{"formula": "monoclinic Pb₂Sn₂S₃Se", "sg": "Cm", "xc": "r²SCAN", "remark": "doubtful: the cell and its end members may not have kept one structure", "energy of mixing from Pb4S3Se and Sn4S3Se in the C2/m structure [meV/atom]": 1.443}